Calculated properties

Q: What does r2SCAN give for BaVN2 (Cmce, no. 64) (temp. 600 K)?
A: The 100 × F_cubic/F_harmonic at classical thermal displacements is 21, the 4ph percentage of the scattering rate of heat-carrying modes is 16 and the percentage of κ_lat carried by phonon coherences is 18.

Q: What does r2SCAN give for aluminium monoxycarbide (Al2CO) (I-42d, no. 122) (temp. 600 K)?
A: The 100 × F_cubic/F_harmonic at classical thermal displacements is 18, the 4ph percentage of the scattering rate of heat-carrying modes is 11 and the percentage of κ_lat carried by phonon coherences is 5.